Q: What does HSE give for TmAuSn (F-43m)?
A: The DOS near E$_F$ (about ±0.2 eV) is 2.700 states/eV per atom, the spin polarization around the Fermi energy is -93.73 % and the largest on-site spin moment is 1.722 Bohr magnetons.

Task: estimate the HSE result for a (110) slab of Fe-Ir compound Fe$_4$Ir (I4/m) (t$_{film}$ = 13.7 Å).
Answer: DOS near E$_F$ (about ±0.2 eV) 0.299 states/eV per atom, spin polarization around the Fermi energy -28.50 % and largest on-site spin moment 3.375 Bohr magnetons

Q: What does HSE give for a (10-11) slab of Mg-Cu-Zn compound MgCu$_6$Zn$_6$ (P6/mmm) (t$_{film}$ = 7.6 Å)?
A: The DOS near E$_F$ (about ±0.2 eV) is 0.301 states/eV per atom.

Q: What does r²SCAN give for the La-Ir-Sn compound LaIrSn$_3$ (I4mm)?
A: The DOS near E$_F$ (about ±0.2 eV) is 0.314 states/eV per atom.

Q: What does r²SCAN give for a (11-20) slab of Nb$_2$AuC (niobium gold carbide) (R3m) (t$_{film}$ = 7.8 Å)?
A: The DOS near E$_F$ (about ±0.2 eV) is 0.660 states/eV per atom.

Task: estimate the rev-vdW-DF2 result for a nanosheet of Ni$_2$SnTe$_2$ (nickel tin telluride) (P6$_3$/mmc) (layer count 3).
Answer: DOS near E$_F$ (about ±0.2 eV) 0.627 states/eV per atom

Q: What does WC give for gamma-zirconium monohydride (P4$_2$/mmc)?
A: The DOS near E$_F$ (about ±0.2 eV) is 0.546 states/eV per atom.

Q: What does r²SCAN+rVV10 give for a (10-10) slab of Ti$_3$Cu$_4$Ge$_2$ (titanium copper germanide) (P-62m) (t$_{film}$ = 10.6 Å)?
A: The DOS near E$_F$ (about ±0.2 eV) is 0.610 states/eV per atom.

Task: estimate the TM result for a (001) film of Hf2CoNi6 (about 12 Å thick (on the ordered crystal's own axes), with Pt for the outermost Ni).
Answer: DOS near E$_F$ (about ±0.2 eV) 0.901 states/eV per atom, spin polarization around the Fermi energy -22.60 % and largest on-site spin moment 1.114 Bohr magnetons

Task: estimate the N12 result for a (10-10) slab of Pd-Sn compound PdSn (P6$_3$/mmc) (t$_{film}$ = 3.5 Å).
Answer: DOS near E$_F$ (about ±0.2 eV) 0.586 states/eV per atom

Q: What does r²SCAN+rVV10 give for a nanosheet of CuBr$_2$ (copper(II) bromide) (C2/m) (layer count 2)?
A: The DOS near E$_F$ (about ±0.2 eV) is 0.716 states/eV per atom.

Task: estimate the r²SCAN+SOC result for a (100) slab of Mg-La-Cu-Ga compound MgLaCuGa$_2$ (I-4m2) (t$_{film}$ = 4.3 Å).
Answer: DOS near E$_F$ (about ±0.2 eV) 0.764 states/eV per atom

Task: estimate the HSE result for a (001) slab of YRu$_4$P$_2$ (yttrium ruthenium phosphide) (P4$_2$/mnm) (t$_{film}$ = 7.5 Å).
Answer: DOS near E$_F$ (about ±0.2 eV) 0.711 states/eV per atom

Task: estimate the HSE result for a (10-10) slab of Sc-Ag-Zn compound ScAg$_3$Zn$_2$ (P6$_3$/mmc) (t$_{film}$ = 7.7 Å).
Answer: DOS near E$_F$ (about ±0.2 eV) 0.438 states/eV per atom

Task: estimate the GGA-PBEsol result for La$_3$Mn$_2$N$_5$ (lanthanum manganese nitride) (Immm) (remark: not the ground state).
Answer: DOS near E$_F$ (about ±0.2 eV) 0.534 states/eV per atom, spin polarization around the Fermi energy 41.06 %, arithmetic mean of the Voigt and Reuss shear moduli 86.66 GPa, VRH-averaged elastic modulus E 220.8 GPa, largest on-site spin moment 1.699 Bohr magnetons and isotropic Poisson ratio (VRH) 0.274

Q: What does HSE give for a (101) slab of Nb-Ir-Rh compound Nb$_5$IrRh$_4$ (P4/mmm) (t$_{film}$ = 5.6 Å)?
A: The DOS near E$_F$ (about ±0.2 eV) is 0.581 states/eV per atom.